First-principles data

## KCuO2 [Cmcm], (100) surface, ending in KCuO2 over KCuO2
r2SCAN results
surface energy: 0.3 J/m2

## Fe$_5$CoGe$_6$ (001) [P2/m], top layer half a plane of FeGe, then Ge and 2 Fe
r2SCAN results
work function: 4.5 eV